First-principles data

According to DFT (r2SCAN), Ga₁₅Zn in #187 has a closest Zn–Ga contact distance of 2.65 Å and a shortest Ga–Ga bond length of 2.73 Å.
At the DFT (r2SCAN) level, CaZnIrO5 in C2/c shows a closest Zn–O contact distance of 1.89 Å, a closest Ir–O contact distance of 1.91 Å and a closest Ca–O contact distance of 2.33 Å.
According to DFT (r2SCAN), ULi₄K₂O₆ in #164 has a closest U–O contact distance of 2.07 Å, a closest Li–O contact distance of 2.10 Å and a closest K–O contact distance of 2.56 Å.
At the DFT (r2SCAN) level, CaAuAl3 in I4mm shows a closest Au–Al contact distance of 2.52 Å and a closest Ca–Al contact distance of 3.21 Å.
At the DFT (r2SCAN) level, PaSrS₃ in #62 shows a closest Pa–S contact distance of 2.72 Å and a closest Sr–S contact distance of 2.93 Å.
At the DFT (r2SCAN) level, In₃Ir₂Nb₃ in #189 shows a closest Nb–Ir contact distance of 2.75 Å and a shortest In–In bond length of 2.94 Å.
At the DFT (r2SCAN) level, Pd₅ScSb in #123 shows a closest Pd–Sb contact distance of 2.65 Å, a shortest Pd–Pd bond length of 2.80 Å and a closest Sc–Pd contact distance of 2.80 Å.
According to r2SCAN+rVV10, AuMgCsSe₂ in #67 has a closest Au–Se contact distance of 2.44 Å, a closest Mg–Se contact distance of 2.60 Å and a closest Cs–Se contact distance of 3.64 Å.